DFT results

MACE-MPA-0 (machine-learned potential) gives AuCo7 (Fm-3m, No. 225) a volume of 11.9 Å³ per atom. r2SCAN predicts that chalcopyrite MgSiAs2 (I-42d, No. 122) (under 2 GPa pressure) has a volume of 22.7 Å³ per atom. PBEsol gives chalcopyrite CuBSe2 (I-42d, No. 122) (ε_[001] = -4.5%, uniaxial) a volume of 16.4 Å³ per atom. r2SCAN gives AlZr4C2Sb (P-6m2, No. 187) a volume of 17.7 Å³ per atom.